Computed values

According to Boltzmann equation in PET-MAD, on a structure that the potential relaxed and DFT didn't, tetragonal Be1 Li2 S4 Si1 (space group P$\bar{4}$2c, #112) (temperature: 300) has a mean lattice thermal conductivity at 300 K by the Boltzmann equation in a learned potential of 16.25 W/(m K), a lattice thermal conductivity in its best direction at 300 K by the Boltzmann equation in a learned potential of 16.28 W/(m K), a lattice thermal conductivity in its worst direction at 300 K by the Boltzmann equation in a learned potential of 16.23 W/(m K), a ratio of the best direction's lattice thermal conductivity to the worst's at 300 K by the Boltzmann equation in a learned potential of 1.00, a mean lattice thermal conductivity with one isotope of each element at 300 K by the Boltzmann equation in a learned potential of 16.50 W/(m K) and a mean width of the phonons, as a share of their frequency, at 300 K by the Boltzmann equation in a learned potential of 0.79 %.
At the Boltzmann equation in PET-MAD, on a structure that the potential relaxed and DFT didn't level, BaLa2B2C2N2 (space group P21/c) (temperature: 300) shows a mean lattice thermal conductivity at 300 K by the Boltzmann equation in a learned potential of 3.10 W/(m K), a lattice thermal conductivity in its best direction at 300 K by the Boltzmann equation in a learned potential of 3.75 W/(m K), a lattice thermal conductivity in its worst direction at 300 K by the Boltzmann equation in a learned potential of 2.58 W/(m K), a ratio of the best direction's lattice thermal conductivity to the worst's at 300 K by the Boltzmann equation in a learned potential of 1.45, a mean lattice thermal conductivity with one isotope of each element at 300 K by the Boltzmann equation in a learned potential of 3.11 W/(m K) and a mean width of the phonons, as a share of their frequency, at 300 K by the Boltzmann equation in a learned potential of 2.41 %.
At the Boltzmann equation in PET-MAD, on a structure that the potential relaxed and DFT didn't level, BiB3O6 (space group C2) (temperature: 300) shows a mean lattice thermal conductivity at 300 K by the Boltzmann equation in a learned potential of 4.36 W/(m K), a lattice thermal conductivity in its best direction at 300 K by the Boltzmann equation in a learned potential of 7.58 W/(m K), a lattice thermal conductivity in its worst direction at 300 K by the Boltzmann equation in a learned potential of 2.14 W/(m K), a ratio of the best direction's lattice thermal conductivity to the worst's at 300 K by the Boltzmann equation in a learned potential of 3.54, a mean lattice thermal conductivity with one isotope of each element at 300 K by the Boltzmann equation in a learned potential of 4.42 W/(m K) and a mean width of the phonons, as a share of their frequency, at 300 K by the Boltzmann equation in a learned potential of 4.03 %.
According to Boltzmann equation in PET-MAD, on a structure that the potential relaxed and DFT didn't, hexagonal N4 Si1 Sr1 W1 (space group P6$_{3}$, #173) (temperature: 300) has a mean lattice thermal conductivity at 300 K by the Boltzmann equation in a learned potential of 1.17 W/(m K), a lattice thermal conductivity in its best direction at 300 K by the Boltzmann equation in a learned potential of 1.60 W/(m K), a ratio of the best direction's lattice thermal conductivity to the worst's at 300 K by the Boltzmann equation in a learned potential of 1.69, a mean lattice thermal conductivity with one isotope of each element at 300 K by the Boltzmann equation in a learned potential of 1.17 W/(m K), a mean width of the phonons, as a share of their frequency, at 300 K by the Boltzmann equation in a learned potential of 2.78 % and a share of the lattice thermal conductivity that is tunnelling between modes at 300 K by the Boltzmann equation in a learned potential of 45.58 %.
At the Boltzmann equation in PET-MAD, on a structure that the potential relaxed and DFT didn't level, Lu2MoO6 (space group P2/c) (temperature: 300) shows a mean lattice thermal conductivity at 300 K by the Boltzmann equation in a learned potential of 3.43 W/(m K), a mean lattice thermal conductivity with one isotope of each element at 300 K by the Boltzmann equation in a learned potential of 3.44 W/(m K), a mean width of the phonons, as a share of their frequency, at 300 K by the Boltzmann equation in a learned potential of 2.30 %, a share of the lattice thermal conductivity that is tunnelling between modes at 300 K by the Boltzmann equation in a learned potential of 13.42 %, a share of the heat-carrying phonons' scattering that is by four-phonon collisions at 300 K by the Boltzmann equation in a learned potential of 4.3 % and a free path beyond which half of the heat is carried at 300 K by the Boltzmann equation in a learned potential of 35.5 nm.
At the Boltzmann equation in PET-MAD, on a structure that the potential relaxed and DFT didn't level, triclinic Ag1 Hf2 La1 O12 Sr2 Zr2 (space group P1, #1) (temperature: 300) shows a mean lattice thermal conductivity at 300 K by the Boltzmann equation in a learned potential of 1.94 W/(m K), a lattice thermal conductivity in its best direction at 300 K by the Boltzmann equation in a learned potential of 2.03 W/(m K), a lattice thermal conductivity in its worst direction at 300 K by the Boltzmann equation in a learned potential of 1.81 W/(m K), a ratio of the best direction's lattice thermal conductivity to the worst's at 300 K by the Boltzmann equation in a learned potential of 1.12, a mean lattice thermal conductivity with one isotope of each element at 300 K by the Boltzmann equation in a learned potential of 1.94 W/(m K) and a mean width of the phonons, as a share of their frequency, at 300 K by the Boltzmann equation in a learned potential of 3.57 %.
At the Boltzmann equation in PET-MAD, on a structure that the potential relaxed and DFT didn't level, ZnBeTe2 (space group Pmc21) (temperature: 300) shows a mean lattice thermal conductivity at 300 K by the Boltzmann equation in a learned potential of 17.63 W/(m K), a lattice thermal conductivity in its best direction at 300 K by the Boltzmann equation in a learned potential of 19.75 W/(m K), a lattice thermal conductivity in its worst direction at 300 K by the Boltzmann equation in a learned potential of 16.50 W/(m K), a ratio of the best direction's lattice thermal conductivity to the worst's at 300 K by the Boltzmann equation in a learned potential of 1.20, a mean lattice thermal conductivity with one isotope of each element at 300 K by the Boltzmann equation in a learned potential of 18.91 W/(m K) and a mean width of the phonons, as a share of their frequency, at 300 K by the Boltzmann equation in a learned potential of 0.59 %.
According to Boltzmann equation in PET-MAD, on a structure that the potential relaxed and DFT didn't, cubic Ga1 Ge10 Rb1 Si6 (space group F$\bar{4}$3m, #216) (temperature: 300) has a mean lattice thermal conductivity at 300 K by the Boltzmann equation in a learned potential of 5.14 W/(m K), a lattice thermal conductivity in its best direction at 300 K by the Boltzmann equation in a learned potential of 5.14 W/(m K), a lattice thermal conductivity in its worst direction at 300 K by the Boltzmann equation in a learned potential of 5.14 W/(m K), a ratio of the best direction's lattice thermal conductivity to the worst's at 300 K by the Boltzmann equation in a learned potential of 1.00, a mean lattice thermal conductivity with one isotope of each element at 300 K by the Boltzmann equation in a learned potential of 5.40 W/(m K) and a mean width of the phonons, as a share of their frequency, at 300 K by the Boltzmann equation in a learned potential of 0.68 %.
At the Boltzmann equation in PET-MAD, on a structure that the potential relaxed and DFT didn't level, hexagonal ordered LiTa$_{0.5}$Nb$_{0.5}$O$_{2}$ (space group P$\bar{6}$m2, #187) (temperature: 300) shows a mean lattice thermal conductivity at 300 K by the Boltzmann equation in a learned potential of 14.86 W/(m K), a lattice thermal conductivity in its best direction at 300 K by the Boltzmann equation in a learned potential of 20.09 W/(m K), a lattice thermal conductivity in its worst direction at 300 K by the Boltzmann equation in a learned potential of 4.40 W/(m K), a ratio of the best direction's lattice thermal conductivity to the worst's at 300 K by the Boltzmann equation in a learned potential of 4.56, a mean lattice thermal conductivity with one isotope of each element at 300 K by the Boltzmann equation in a learned potential of 14.92 W/(m K) and a mean width of the phonons, as a share of their frequency, at 300 K by the Boltzmann equation in a learned potential of 2.30 %.
At the Boltzmann equation in PET-MAD, on a structure that the potential relaxed and DFT didn't level, hexagonal Au1 O2 Y1 (space group P6$_{3}$/mmc, #194) (temperature: 300) shows a mean lattice thermal conductivity at 300 K by the Boltzmann equation in a learned potential of 14.59 W/(m K), a lattice thermal conductivity in its best direction at 300 K by the Boltzmann equation in a learned potential of 18.50 W/(m K), a lattice thermal conductivity in its worst direction at 300 K by the Boltzmann equation in a learned potential of 12.63 W/(m K), a ratio of the best direction's lattice thermal conductivity to the worst's at 300 K by the Boltzmann equation in a learned potential of 1.46, a mean lattice thermal conductivity with one isotope of each element at 300 K by the Boltzmann equation in a learned potential of 14.60 W/(m K) and a mean width of the phonons, as a share of their frequency, at 300 K by the Boltzmann equation in a learned potential of 1.70 %.
At the Boltzmann equation in PET-MAD, on a structure that the potential relaxed and DFT didn't level, tetragonal Ag1 Cd1 Li1 Se4 Sn1 (space group I$\bar{4}$, #82) (temperature: 300) shows a mean lattice thermal conductivity at 300 K by the Boltzmann equation in a learned potential of 1.44 W/(m K), a lattice thermal conductivity in its best direction at 300 K by the Boltzmann equation in a learned potential of 1.49 W/(m K), a lattice thermal conductivity in its worst direction at 300 K by the Boltzmann equation in a learned potential of 1.41 W/(m K), a ratio of the best direction's lattice thermal conductivity to the worst's at 300 K by the Boltzmann equation in a learned potential of 1.06, a mean lattice thermal conductivity with one isotope of each element at 300 K by the Boltzmann equation in a learned potential of 1.45 W/(m K) and a mean width of the phonons, as a share of their frequency, at 300 K by the Boltzmann equation in a learned potential of 3.41 %.
At the Boltzmann equation in PET-MAD, on a structure that the potential relaxed and DFT didn't level, hexagonal Ga1 Na1 P2 Sn1 (space group P6$_{3}$mc, #186) (temperature: 300) shows a mean lattice thermal conductivity at 300 K by the Boltzmann equation in a learned potential of 5.95 W/(m K), a lattice thermal conductivity in its best direction at 300 K by the Boltzmann equation in a learned potential of 8.14 W/(m K), a lattice thermal conductivity in its worst direction at 300 K by the Boltzmann equation in a learned potential of 1.58 W/(m K), a ratio of the best direction's lattice thermal conductivity to the worst's at 300 K by the Boltzmann equation in a learned potential of 5.16, a mean lattice thermal conductivity with one isotope of each element at 300 K by the Boltzmann equation in a learned potential of 6.21 W/(m K) and a mean width of the phonons, as a share of their frequency, at 300 K by the Boltzmann equation in a learned potential of 1.70 %.
At the Boltzmann equation in PET-MAD, on a structure that the potential relaxed and DFT didn't level, In7AlO12 (space group P42/nmc) (temperature: 300) shows a mean lattice thermal conductivity at 300 K by the Boltzmann equation in a learned potential of 2.61 W/(m K), a lattice thermal conductivity in its best direction at 300 K by the Boltzmann equation in a learned potential of 2.85 W/(m K), a lattice thermal conductivity in its worst direction at 300 K by the Boltzmann equation in a learned potential of 2.13 W/(m K), a ratio of the best direction's lattice thermal conductivity to the worst's at 300 K by the Boltzmann equation in a learned potential of 1.34, a mean lattice thermal conductivity with one isotope of each element at 300 K by the Boltzmann equation in a learned potential of 2.61 W/(m K) and a mean width of the phonons, as a share of their frequency, at 300 K by the Boltzmann equation in a learned potential of 4.22 %.
According to Boltzmann equation in PET-MAD, on a structure that the potential relaxed and DFT didn't, cubic Li3 Lu3 Mg10 S16 (space group Pm$\bar{3}$n, #223) (temperature: 300) has a mean lattice thermal conductivity at 300 K by the Boltzmann equation in a learned potential of 4.16 W/(m K), a lattice thermal conductivity in its best direction at 300 K by the Boltzmann equation in a learned potential of 4.16 W/(m K), a lattice thermal conductivity in its worst direction at 300 K by the Boltzmann equation in a learned potential of 4.16 W/(m K), a ratio of the best direction's lattice thermal conductivity to the worst's at 300 K by the Boltzmann equation in a learned potential of 1.00, a mean lattice thermal conductivity with one isotope of each element at 300 K by the Boltzmann equation in a learned potential of 4.17 W/(m K) and a mean width of the phonons, as a share of their frequency, at 300 K by the Boltzmann equation in a learned potential of 2.70 %.
At the Boltzmann equation in PET-OMat, on a structure that the potential relaxed and DFT didn't level, monoclinic Ge1 Ni1 O3 (space group C2/m, #12) (temperature: 300) shows a mean lattice thermal conductivity at 300 K by the Boltzmann equation in a learned potential of 17.86 W/(m K), a lattice thermal conductivity in its best direction at 300 K by the Boltzmann equation in a learned potential of 26.29 W/(m K), a lattice thermal conductivity in its worst direction at 300 K by the Boltzmann equation in a learned potential of 9.41 W/(m K), a ratio of the best direction's lattice thermal conductivity to the worst's at 300 K by the Boltzmann equation in a learned potential of 2.79, a mean lattice thermal conductivity with one isotope of each element at 300 K by the Boltzmann equation in a learned potential of 18.35 W/(m K) and a mean width of the phonons, as a share of their frequency, at 300 K by the Boltzmann equation in a learned potential of 1.27 %.
According to Boltzmann equation in PET-MAD, on a structure that the potential relaxed and DFT didn't, trigonal Ga3 In4 N7 (space group P3$_{1}$, #144) (temperature: 300) has a mean lattice thermal conductivity at 300 K by the Boltzmann equation in a learned potential of 25.99 W/(m K), a lattice thermal conductivity in its best direction at 300 K by the Boltzmann equation in a learned potential of 32.07 W/(m K), a lattice thermal conductivity in its worst direction at 300 K by the Boltzmann equation in a learned potential of 22.95 W/(m K), a ratio of the best direction's lattice thermal conductivity to the worst's at 300 K by the Boltzmann equation in a learned potential of 1.40, a mean lattice thermal conductivity with one isotope of each element at 300 K by the Boltzmann equation in a learned potential of 26.40 W/(m K) and a mean width of the phonons, as a share of their frequency, at 300 K by the Boltzmann equation in a learned potential of 0.29 %.
At the Boltzmann equation in PET-MAD, on a structure that the potential relaxed and DFT didn't level, cubic ordered Hg$_{0.5}$Cd$_{0.5}$Te (space group P2$_{1}$3, #198) (temperature: 300) shows a mean lattice thermal conductivity at 300 K by the Boltzmann equation in a learned potential of 0.89 W/(m K), a lattice thermal conductivity in its best direction at 300 K by the Boltzmann equation in a learned potential of 0.89 W/(m K), a lattice thermal conductivity in its worst direction at 300 K by the Boltzmann equation in a learned potential of 0.89 W/(m K), a ratio of the best direction's lattice thermal conductivity to the worst's at 300 K by the Boltzmann equation in a learned potential of 1.00, a mean lattice thermal conductivity with one isotope of each element at 300 K by the Boltzmann equation in a learned potential of 0.90 W/(m K) and a mean width of the phonons, as a share of their frequency, at 300 K by the Boltzmann equation in a learned potential of 3.93 %.
According to Boltzmann equation in PET-MAD, on a structure that the potential relaxed and DFT didn't, tetragonal Cs1 Ga1 O2 (space group I$\bar{4}$2d, #122) (temperature: 300) has a mean lattice thermal conductivity at 300 K by the Boltzmann equation in a learned potential of 1.43 W/(m K), a lattice thermal conductivity in its best direction at 300 K by the Boltzmann equation in a learned potential of 1.60 W/(m K), a lattice thermal conductivity in its worst direction at 300 K by the Boltzmann equation in a learned potential of 1.10 W/(m K), a ratio of the best direction's lattice thermal conductivity to the worst's at 300 K by the Boltzmann equation in a learned potential of 1.45, a mean lattice thermal conductivity with one isotope of each element at 300 K by the Boltzmann equation in a learned potential of 1.43 W/(m K) and a mean width of the phonons, as a share of their frequency, at 300 K by the Boltzmann equation in a learned potential of 7.40 %.
At the Boltzmann equation in PET-MAD, on a structure that the potential relaxed and DFT didn't level, Zn3Be2GeP2Se4 (space group P-4m2) (temperature: 300) shows a mean lattice thermal conductivity at 300 K by the Boltzmann equation in a learned potential of 23.71 W/(m K), a lattice thermal conductivity in its best direction at 300 K by the Boltzmann equation in a learned potential of 28.22 W/(m K), a lattice thermal conductivity in its worst direction at 300 K by the Boltzmann equation in a learned potential of 14.69 W/(m K), a ratio of the best direction's lattice thermal conductivity to the worst's at 300 K by the Boltzmann equation in a learned potential of 1.92, a mean lattice thermal conductivity with one isotope of each element at 300 K by the Boltzmann equation in a learned potential of 26.14 W/(m K) and a mean width of the phonons, as a share of their frequency, at 300 K by the Boltzmann equation in a learned potential of 0.64 %.
According to Boltzmann equation in PET-MAD, on a structure that the potential relaxed and DFT didn't, HgAs2 (space group Pna21) (temperature: 300) has a mean lattice thermal conductivity at 300 K by the Boltzmann equation in a learned potential of 0.82 W/(m K), a mean lattice thermal conductivity with one isotope of each element at 300 K by the Boltzmann equation in a learned potential of 0.82 W/(m K), a mean width of the phonons, as a share of their frequency, at 300 K by the Boltzmann equation in a learned potential of 4.71 %, a share of the lattice thermal conductivity that is tunnelling between modes at 300 K by the Boltzmann equation in a learned potential of 8.51 %, a share of the heat-carrying phonons' scattering that is by four-phonon collisions at 300 K by the Boltzmann equation in a learned potential of 13.6 % and a free path beyond which half of the heat is carried at 300 K by the Boltzmann equation in a learned potential of 71.2 nm.
At the Boltzmann equation in PET-MAD, on a structure that the potential relaxed and DFT didn't level, tetragonal As1 Mg1 Rb1 (space group P4/nmm, #129) (temperature: 300) shows a mean lattice thermal conductivity at 300 K by the Boltzmann equation in a learned potential of 3.34 W/(m K), a lattice thermal conductivity in its best direction at 300 K by the Boltzmann equation in a learned potential of 4.37 W/(m K), a lattice thermal conductivity in its worst direction at 300 K by the Boltzmann equation in a learned potential of 1.29 W/(m K), a ratio of the best direction's lattice thermal conductivity to the worst's at 300 K by the Boltzmann equation in a learned potential of 3.40, a mean lattice thermal conductivity with one isotope of each element at 300 K by the Boltzmann equation in a learned potential of 3.40 W/(m K) and a mean width of the phonons, as a share of their frequency, at 300 K by the Boltzmann equation in a learned potential of 1.64 %.
According to Boltzmann equation in PET-MAD, on a structure that the potential relaxed and DFT didn't, trigonal Au1 Ga9 Hf1 Pt8 Ta8 (space group P3m1, #156) (temperature: 300) has a mean lattice thermal conductivity at 300 K by the Boltzmann equation in a learned potential of 13.34 W/(m K), a lattice thermal conductivity in its best direction at 300 K by the Boltzmann equation in a learned potential of 14.70 W/(m K), a lattice thermal conductivity in its worst direction at 300 K by the Boltzmann equation in a learned potential of 10.63 W/(m K), a ratio of the best direction's lattice thermal conductivity to the worst's at 300 K by the Boltzmann equation in a learned potential of 1.38, a mean lattice thermal conductivity with one isotope of each element at 300 K by the Boltzmann equation in a learned potential of 13.41 W/(m K) and a mean width of the phonons, as a share of their frequency, at 300 K by the Boltzmann equation in a learned potential of 0.46 %.
According to Boltzmann equation in PET-MAD, on a structure that the potential relaxed and DFT didn't, Be2PtS3 (space group P-4m2) (temperature: 300) has a mean lattice thermal conductivity at 300 K by the Boltzmann equation in a learned potential of 38.23 W/(m K), a lattice thermal conductivity in its best direction at 300 K by the Boltzmann equation in a learned potential of 52.50 W/(m K), a lattice thermal conductivity in its worst direction at 300 K by the Boltzmann equation in a learned potential of 9.68 W/(m K), a ratio of the best direction's lattice thermal conductivity to the worst's at 300 K by the Boltzmann equation in a learned potential of 5.43, a mean lattice thermal conductivity with one isotope of each element at 300 K by the Boltzmann equation in a learned potential of 39.81 W/(m K) and a mean width of the phonons, as a share of their frequency, at 300 K by the Boltzmann equation in a learned potential of 0.34 %.
According to Boltzmann equation in PET-MAD, on a structure that the potential relaxed and DFT didn't, CsCuHgSiTe4 (space group P31) (temperature: 300) has a mean lattice thermal conductivity at 300 K by the Boltzmann equation in a learned potential of 0.35 W/(m K), a lattice thermal conductivity in its best direction at 300 K by the Boltzmann equation in a learned potential of 0.39 W/(m K), a lattice thermal conductivity in its worst direction at 300 K by the Boltzmann equation in a learned potential of 0.33 W/(m K), a ratio of the best direction's lattice thermal conductivity to the worst's at 300 K by the Boltzmann equation in a learned potential of 1.16, a mean lattice thermal conductivity with one isotope of each element at 300 K by the Boltzmann equation in a learned potential of 0.35 W/(m K) and a mean width of the phonons, as a share of their frequency, at 300 K by the Boltzmann equation in a learned potential of 7.19 %.